Computed values

compound & symmetry & functional & result \\
\hline
alpha-quartz GeO2 & - & DFT-PBE & max. Γ phonon freq. (computed cell) 882.3 1/cm \\
BaBiSbSr3 & Imm2 & DFT (LDA) & max. Γ phonon freq. (computed cell) 125.9 1/cm; ΔE_mix vs. I4mm Ba4BiSb and I4mm Sr4BiSb 29.49 meV/atom \\
LaAlO3 & Imma & DFT-PBEsol & max. Γ phonon freq. (computed cell) 752.0 1/cm \\
BrCl4ILi6 & Cmmm & PET-OMat-S (machine-learned potential) & max. Γ phonon freq. (computed cell) 347.6 1/cm \\